1. freestanding (010)-oriented monoclinic ZrO2 (P21/c) thin film with a thickness of 6 cation layers, each face with 2 extra O in peroxide form per 27 Å² surface cell: one-shot HSE06 on r²SCAN+rVV10 orbitals and geometries (remark: this method missed its lab check; the k-mesh can miss a band edge) average bulk-referenced IP of the two surfaces 8.95 eV